crystal  symmetry  functional  remark  minimum Br-Br distance [angstrom]  shortest Br-Mo interatomic distance [angstrom]  minimum Mo-Mo distance [angstrom]
MoBr4  C2/m  rev-vdW-DF2  open d shells are described poorly without a U  3.253  2.458  2.810